Simulation summary

Formula  Case  Method  Remark  (+3/+2) charge transition level above the VBM of In0.5Ga0.5As [eV]  Conduction band minimum of In0.5Ga0.5As minus the (+3/+2) charge transition level [eV]  +3/+2 CTL referenced to the VBM of amorphous Al2O3 [eV]  E_CBM(a-Al2O3) − ε(+3/+2) [eV]  (+1/-1) charge transition level above the VBM of In0.5Ga0.5As [eV]
an In vacancy near the interface of Al2O3 on cation-terminated In0.5Ga0.5As(001)  9.3 Å into the In0.5Ga0.5As from interface 2, the lower cation-terminated (001) face of In0.5Ga0.5As against Al2O3, at a site bonded to 4 As  HSE06  one site in one model; a metastable level; the defect moves or rebonds away from this site; this method missed its lab check  0.41  0.11  2.28  3.16  0.47